Calculated properties

WC gives ScN (Fm-3m) (on the lattice of InN) a polycrystalline shear modulus in the Voigt-Reuss-Hill approximation of 116.3 GPa, a polycrystalline Young's modulus (Hill) of 266.8 GPa, a single-crystal elastic constant C11 of 227.8 GPa, a single-crystal elastic constant C12 of 74.87 GPa, a single-crystal elastic constant C44 of 154.1 GPa and a Poisson's ratio from the Hill-averaged bulk and shear moduli of 0.147.

PET-OMat-S (machine-learned potential) gives La2Ni5Cu5 (Amm2, no. 38) a polycrystalline shear modulus in the Voigt-Reuss-Hill approximation of 48.66 GPa and a polycrystalline Young's modulus (Hill) of 128.0 GPa.

PET-OMat-S (machine-learned potential) gives BaZrPCl (R3m, no. 160) a polycrystalline shear modulus in the Voigt-Reuss-Hill approximation of 19.59 GPa, a polycrystalline Young's modulus (Hill) of 51.00 GPa, a single-crystal elastic constant C11 of 70.18 GPa, a single-crystal elastic constant C12 of 27.27 GPa, a single-crystal elastic constant C13 of 31.19 GPa and a single-crystal elastic constant C33 of 66.28 GPa.

SevenNet-0 (machine-learned potential) gives CdFeSe2 (Cm) (remark: doubtful) a polycrystalline shear modulus in the Voigt-Reuss-Hill approximation of 8.38 GPa, a polycrystalline Young's modulus (Hill) of 23.36 GPa, a Poisson's ratio from the Hill-averaged bulk and shear moduli of 0.394, a longitudinal wave speed c_L in a polycrystal of 3.038 km s⁻¹, a polycrystalline transverse sound velocity of 1.272 km s⁻¹ and a Debye temperature Θ_D from the average sound velocity of 144.3 K.